bare Mo(110), Si atom (in Cl3Si; bonded to 3 Cl, and to 2 Mo of the surface) of the adsorbed product of the step SiCl4 → SiCl3* + Cl*, coverage 0.89 per nm²; r²SCAN ΔSCF on r²SCAN+rVV10 geometries (remark: its lab check passed, but had no case like this; the product may have lower forms); core-level Si 2p3/2 binding energy (from the Fermi level, calibrated to one measured line) 101.19 eV
non-crystalline GeS2, one He atom, at the limiting aperture of a single model cell, centered 2.71 Å from the closest atom of the undeformed glass, with a nearest contact of 2.75 Å from diffusant He to network S; r²SCAN+rVV10 (remark: not checked against measurements; a learned potential made the glass); barrier to permeation (highest point of the easiest path through the glass, relative to the free gas) 0.14 eV; barrier to diffusion (highest point of the easiest path through the glass, relative to the lowest site) 0.17 eV; zero-point correction to the barrier to permeation 0.03 eV
gaseous SiHFClI⁻, doublet, anion of: chlorofluoroiodosilane; ωB97X-D3(BJ); zero-point energy 0.346 eV; lowest harmonic wavenumber 100 cm-1; highest harmonic wavenumber 2147 cm-1
isolated system of one neutral silicon atom and one neutral technetium atom, most stable electronic state found within the spin-unrestricted approach; scalar-relativistic r²SCAN; net number of unpaired spins (0.5 Å apart) 1; net number of unpaired spins (0.6 Å apart) 1; net number of unpaired spins (0.7 Å apart) 1; net number of unpaired spins (0.8 Å apart) 1; net number of unpaired spins (0.9 Å apart) 1; net number of unpaired spins (1 Å apart) 1
AlCl3 adsorbed on the Rh(111) surface; rev-vdW-DF2 (remark: some starts fell apart, so it may be short-lived); shortest bond from adsorbate Al to surface Rh 2.44 Å; shortest bond from adsorbate Cl to surface Rh 2.45 Å; longest Al-Cl bond length within the adsorbate 2.26 Å
gas-phase EI fragmentation pathway ZrF(OH)3 + e⁻ → [ZrF(OH)2]⁺ + OH + 2e⁻; ωB97M-V//ωB97X-D3(BJ) (remark: not checked against measurements); thermochemical threshold energy at 0 K 12.23 eV
reaction Ru(tmm)(CO)3* + O* → Ru(tmm)(CO)2* + CO2* on Ru(10-15), tmm: trimethylenemethane; RPBE//rev-vdW-DF2 (remark: this method puts whole depositions too far uphill); reaction energy (each species adsorbed separately) 0.26 eV
Mo3Al (Pm-3n, #223), vacancies created by randomly removing Al atoms, 3.1 defects per 100 lattice sites, i.e. 12% of the Al sublattice; GGA-PBEsol; typical distance from Al to the nearest Al 4.20 Å; typical distance from Al to the nearest Mo 2.72 Å; typical distance from Mo to the nearest Mo 2.44 Å
S-site Ru in free-standing 2H-WS2 single layer; dielectric-dependent range-separated hybrid r²SCAN (remark: such values missed their lab check); transition level above valence band (+1/0) 0.59 eV; transition level below conduction band (+1/0) 2.34 eV; transition level relative to the vacuum level (+1/0) -5.84 eV; transition level above valence band (0/-1) 2.49 eV; transition level below conduction band (0/-1) 0.44 eV; transition level relative to the vacuum level (0/-1) -3.94 eV
InAs (F-43m) with Ge on 3.7% of the In sites (6.6×10²⁰ cm⁻³), periodic array of neutral dopants, at the undoped r2SCAN+rVV10 lattice, no spin-orbit coupling; r²SCAN (remark: the same calculation in HSE06 missed its lab check); calculated change in the band gap (undoped host with as many electrons in jellium) -0.009 eV
AlMe2Cl adsorbed on bare Si(100), with buckled dimers (p(2×2)), intact molecule, surface coverage 0.85 nm^-2; HSE06-D3//r²SCAN+rVV10 (remark: the same calculation in r2SCAN+rVV10 missed its lab check; partly dissociated, with a bond stretched by over 18%; counts from the monomer, though the vapour can be largely dimers; at best metastable, as a reacted form is lower in r2SCAN+rVV10); adsorption energy (negative if bound) -2.12 eV
gas-phase abstraction Ir(EtCp)(cod) + CH3 → Ir(cyclo[C(CH2CH2)CHCHCHCH])(cod) + CH4, cod: 1,5-cyclooctadiene; transition-state theory with Eckart tunneling on PW6B95-D3(BJ)//ωB97X-D3(BJ) (remark: not checked against measurements); log10 of the rate constant in cm³ molecule⁻¹ s⁻¹ (100 °C, high-pressure limit) -19.0; log10 of the rate constant in cm³ molecule⁻¹ s⁻¹ (200 °C, high-pressure limit) -18.0; log10 of the rate constant in cm³ molecule⁻¹ s⁻¹ (300 °C, high-pressure limit) -17.3; log10 of the rate constant in cm³ molecule⁻¹ s⁻¹ (400 °C, high-pressure limit) -16.7
one Xe atom on free-standing graphene with a six-atom hole (one ring) whose 6 rim atoms each carry one H; transition-state theory on RPBE-D3(0) on r²SCAN+rVV10 geometries (remark: not checked against measurements; rough, by a factor of ten or more; no tunnelling); log10 of the rate of crossing the barrier through the sheet in s⁻¹ (per opening, from the gas at 1 bar, 25 °C) -59.3; log10 of the rate of crossing the barrier through the sheet in s⁻¹ (per opening, from the gas at 1 bar, 400 °C) -23.2
non-crystalline In-Ga oxide of metal composition In:Ga = 1:5, O atom (neighbours Ga at 1.85 Å (which has 3 O), Ga at 1.86 Å (4 O), Ga at 1.97 Å (5 O); 2.99 Å from the defect) at an O vacancy (charge +1; the missing O was bonded to 4 Ga; nearest metals Ga at 1.9 Å, Ga at 2.2 Å, Ga at 2.3 Å, Ga at 2.4 Å and Ga at 3.5 Å); LAK on r²SCAN geometries (remark: not checked against measurements; a learned potential made the glass; it may ionize in a larger cell; this form is never the stable one in HSE06); isotropic ¹⁷O hyperfine coupling -67.6 MHz; principal ¹⁷O hyperfine value (smallest in size) -60.6 MHz; principal ¹⁷O hyperfine value (middle in size) -60.7 MHz; principal ¹⁷O hyperfine value (largest in size) -81.6 MHz
Pt(111) slab (Fm-3m, #225), reconstruction not included; LDA on rescaled PBEsol geometries (remark: not checked against measurements); work function 6.06 eV [measured: work function 5.7 eV (single crystal, (111) face, photoemission)]
F_O defect in a-In-Zn-O (In/Zn = 1/5), E_F = E_C, relative to ½F2 and ½O2, O site with Zn neighbors at 1.96, 1.99, 2.01 and 2.09 Å in the pristine host; r²SCAN (remark: a learned potential made the glass; not checked against measurements; one site in one model); formation energy (charge +1) -1.30 eV
amorphous In-Ga-Zn oxide (In:Ga:Zn = 2:1:3), O atom (bonded to 1 Ga and 2 Zn at 1.77 to 1.97 Å), defect-free, quenched sample 2; HSE06 on r²SCAN geometries (remark: such values missed their lab check; a learned potential made the glass); quadrupole coupling C_Q of ¹⁷O 4.89 MHz
baddeleyite-type HfO2, substitutional Re on the Hf site (Re_Hf), total magnetization (μB): 2 for q = -1, 3 for q = -2; DD-r²SCAN (remark: a lower electronic state was found; one charge is never the lowest (negative U); the spin is unsure; such values missed their lab check); relaxation energy (charge -1, from the geometry of charge -2) 2.30 eV
fourth transition state in the aqueous cleavage of the Si-O bond of Si(OSiH3)F2-OSiH3 (a cluster model of SiO2) by water (helped by H3PO4), 3 further explicit waters, etchant at 1 mol/L, associative path; at this point: Si-O breaks; B3LYP-D4/C-PCM; Si-O distance (bond to the leaving group) 2.139 Å; magnitude of the imaginary frequency 75 cm-1
GaSb (F-43m, #216), carbon on a gallium site at an antiphase domain boundary lying on (110), defect charge of +1; r²SCAN (VASP) (remark: not checked against measurements; the reference site may not be converged); segregation energy (on the site nearest the fault plane, negative if bound) -0.575 eV
low-density a-InGaZnO4 (ρ = 5.24 g/cm³), O atom (bonded to 1 Ga and 3 Zn; 3.89 Å from the defect) at interstitial H (charge +1; as a hydroxyl; nearest metals Ga at 2.3 Å, Zn at 2.6 Å, Zn at 2.8 Å, Ga at 3.3 Å and In at 3.5 Å); HSE06 on r²SCAN geometries (remark: such values missed their lab check; a learned potential made the glass); quadrupole coupling C_Q of ¹⁷O -2.22 MHz
methylated amorphous SiO2 (a model of SiOCH), with 2.8 Si-CH3 and 1.4 OH per nm², carrying the product of O-H* + Ru(tmm)(CO)3 → O-Ru(CO)3(tmm·H)*, reaction Ru(CO)3(tmm·H)* + H2 → Ru(CO)2(tmm·H)(H2)* + CO, 1.45 nm² cell; rev-vdW-DF2//r²SCAN+rVV10 (remark: not checked against measurements; a lower path may exist; one patch of a glass that a learned potential made; the precursor's own reaction is doubtful; the slab may have a lower form); activation barrier (from the adsorbed state) 1.62 eV; transition-state energy (relative to the separated reactants) 1.56 eV
amorphous In2O3 (a-In2O3), In atom (bonded to 6 O; 2.71 Å from the defect) at interstitial H (charge +1; as a hydroxyl; nearest metals In at 2.7 Å, In at 2.7 Å, In at 2.8 Å, In at 3.1 Å and In at 3.3 Å); r²SCAN (remark: not checked against measurements; a learned potential made the glass; includes a lasting rearrangement of the glass; without the cell's charged background, about 0.2 eV higher per unit of positive charge; with the core hole its sign may differ); initial-state In 1s binding-energy shift (relative to its element's mean in the defect-free film) 0.07 eV; initial-state In 1s binding-energy shift (relative to the same atom without the defect) 0.04 eV
amorphous oxide with a metal composition of In:Ga:Zn = 2:1:1, H atom (neighbours Zn at 1.74 Å (which has 3 O), In at 1.94 Å (4 O), In at 2.41 Å (4 O); nearest O at 2.76 and 2.91 Å) at an O vacancy holding one H (charge +1; as H on metal; the missing O was bonded to 3 In and 1 Zn; nearest metals Zn at 1.9 Å, In at 2.1 Å, In at 2.5 Å, In at 2.6 Å and Zn at 3.5 Å); LAK on r²SCAN geometries (remark: such values missed their lab check, which had only other elements; a learned potential made the glass); quadrupole coupling C_Q of ²H 0.036 MHz; field-gradient asymmetry η 0.63